DFT results

[a mean-field microkinetic model on rev-vdW-DF2 (worse than guessing on published processes)] thermal ALD of Ru on Ru(0001) using Ru(CH2CHCH2)2(COD) followed by O3, doses: 10 Pa for 2 s then 100 Pa for 10 s, with 5 s purges, cod: 1,5-cyclooctadiene (remark: this model missed its lab check; the model has no sink for the precursor's carbon, so any that stays limits growth; self-limited growth): net Ru growth per cycle (400 °C) = 1.4 atoms/nm²